We ran PBEsol+D3(BJ) on Li12Bi3Sb in Pm-3m (remark: doubtful: it includes the strain energy of another functional's geometry) and found that its excess enthalpy over a mechanical mixture of Fm-3m Li3Sb and Fm-3m Li3Bi is -0.090 meV atom⁻¹.